Calculated properties

At the r²SCAN level, hcp-Ru STGB (11-23)[1-100] with C solute (substituting for Ru on the boundary plane, one solute atom per 0.83 nm²) (remark: this method missed its lab check; the solute relaxes over 1 Å off that site) shows an energy change on moving the solute from an interstitial site in bulk Ru to the segregation site of 0.37 eV.